Simulation summary

Calculations on titanium ruthenium osmium antimonide (Ti7Ru4Os5Sb4) [R3m] with r²SCAN yield an atomic volume of 16.2 Å3/atom. With r²SCAN, we obtain for CCa3Se [P3m1] an atomic volume of 28.9 Å3/atom. With r²SCAN, we obtain for lanthanum manganese rhodium boride (La2MnRh4B4) [Fmmm] an atomic volume of 14.2 Å3/atom. Calculations on As2BeGeMn6Nb6Si2 [P3] with r²SCAN yield an atomic volume of 14.7 Å3/atom. With r2SCANh, we obtain for scandium iridium oxide (Sc2IrO6) [P-31m] an atomic volume of 11.1 Å3/atom. With r²SCAN, we obtain for intermetallic MnPdZn [P4/mmm] an atomic volume of 14.4 Å3/atom. With r²SCAN, we obtain for Mn6WO12 [R-3] an atomic volume of 10.3 Å3/atom. With r²SCAN, we obtain for yttrium aluminum oxide (YAl3O6) [P2_1/c] (without spin polarization) an atomic volume of 9.7 Å3/atom. With r2SCAN+rVV10, we obtain for bismuth magnesium oxide (BiMg3O5) [P1] an atomic volume of 11.9 Å3/atom. With r2SCAN+rVV10, we obtain for Y3S5 [P63/mmc] an atomic volume of 25.4 Å3/atom. Calculations on AsIn3S6 [R-3m] with r2SCAN+rVV10 yield an atomic volume of 22.9 Å3/atom. Calculations on N6P3Ti [C2/c] with r2SCAN+rVV10 yield an atomic volume of 11.2 Å3/atom.